Calculations on the Ni(Ti) defect in tetragonal TiSrO3 (charge -2, spin 1, about C4h symmetry) with PBEsol on HSE06 geometries (remark: some of the distortion may be the host's own) yield a net unpaired spin on all nickel atoms combined of 1.55 electrons, a net unpaired spin on all oxygen atoms combined of 0.41 electrons, a net unpaired spin on all strontium atoms combined of -0.01 electrons and a net unpaired spin on all titanium atoms combined of 0.05 electrons.